DFT results

Lu₂ZnO₄ [Pmc2₁, #26] / DFT-r2SCAN / ΔHf -3.1 eV/atom
chalcopyrite cadmium silicon arsenide, light: lamp, lifetime: 1, gap: HSE06, bands: semilocal / a photovoltaic cell's simulation (drift-diffusion, with HSE06's gap and AMSET on r²SCAN's bands) / PCE under the lamp 19.3 % / open-circuit photovoltage under lamp light 0.56 V / short-circuit current per unit incident power under lamp illumination 474 mA/W / J–V curve fill factor under lamp irradiation 72 %
molybdenum dinitride (MoN₂) [P6₃/mmc, #194] / r²SCAN+rVV10 / ΔHf -0.5 eV/atom
RuNF₂ [P2₁/c, #14] / r²SCAN+rVV10 / ΔHf -1.3 eV/atom
Sr₄Y₂(Se₂)(P₂Se₆)Se₄ [P-1, #2] / DFT-r2SCAN / mass per unit volume 4.49 g/cm³ / signed distance to the hull of all other phases (positive above) 125 meV atom⁻¹ / cohesive energy of the solid 4.11 eV/atom
TiWN₂ [P4₁, #76] / DFT-r2SCAN / rigidity modulus 275 GPa / Young's modulus E 656 GPa
YCo [I4₁/amd, #141] / DFT-r2SCAN / ΔHf -0.1 eV/atom
LaRuSiO5 [P21] / DFT-r2SCAN / calculated bandgap 0.5 eV
BaYO(BO₃) [P3₁21, #152] / DFT-r2SCAN / V/N 15 Å³ per atom
ordered Sr₀.₅Ca₁.₅PbSnPo₃Te [Fmmm, #69] / r²SCAN+rVV10 / V/N 35 Å³ per atom
aragonite calcium carbonate / DD-r²SCANH / calculated bandgap 8.6 eV
Ti3Ru2Os2Sb2 [R-3m] / DFT-r2SCAN / V/N 19 Å³ per atom